ScGaO3 (#140); MACE-MPA-0+D3(BJ) (machine-learned potential); heat of formation -2.60 eV atom⁻¹
Ba4Ni3F14 (#189); PBE+U; heat of formation -3.38 eV atom⁻¹
Co2ZrPt2 (#139); MACE-MPA-0 (machine-learned potential); heat of formation -0.34 eV atom⁻¹
InTaO4 (#65); r²SCAN; heat of formation -2.58 eV atom⁻¹
ordered Zr0.5Ti0.5S2 (#59); MACE-MPA-0 (machine-learned potential); heat of formation -1.28 eV atom⁻¹
NbW2ReSe8 (#156); r²SCAN (remark: doubtful: it includes the strain energy of another functional's geometry); heat of formation -0.56 eV atom⁻¹
HfMn5O6 (#174); PBE (remark: not the ground state; doubtful: it includes the strain energy of another functional's geometry); heat of formation -1.57 eV atom⁻¹
VInAs (#5); PBE (remark: doubtful: it includes the strain energy of another functional's geometry); heat of formation 0.05 eV atom⁻¹
monoclinic Nb6C5; PBEsol; heat of formation -0.72 eV atom⁻¹
Cu3As (#194); PBEsol; heat of formation 0.10 eV atom⁻¹; vs observed: Cu3As (phase not stated): formation enthalpy = -2.8 kcal/mol (298 K)
Pt3S2Se4 (#12); optB88-vdW (remark: doubtful: it relaxed to a cell whose proportions differ from the given one's by over 8%); heat of formation -0.43 eV atom⁻¹
LaNbO4 (#13); PBE; heat of formation -3.19 eV atom⁻¹
AuSbS2 (#156); PBEsol+D3(BJ) (remark: doubtful: it includes the strain energy of another functional's geometry); heat of formation 0.04 eV atom⁻¹
PtCu2Al2 (#160); SevenNet-l3i5 (machine-learned potential); heat of formation -0.32 eV atom⁻¹
Ba3Sc2O6 (#139); LDA (remark: doubtful: it includes the strain energy of another functional's geometry); heat of formation -3.41 eV atom⁻¹
KCo2In9 (#191); LDA; heat of formation -0.12 eV atom⁻¹